Computed values

According to HSE06, MgCdSe2 [Cmmm, No. 65] has a calculated least direct gap of 2.58 eV. At the HSE06 level, TlV3O6(SeO3)2 [P6_3, No. 173] shows a calculated least direct gap of 4.01 eV.